Simulation summary

* Ca3PN (Pm-3m): r2SCAN+rVV10, without spin-orbit coupling, over all directions mean electron effective mass 0.39 electron masses
* NbSb6O12 (#148): r2SCAN meta-GGA formation energy -1.6 eV per atom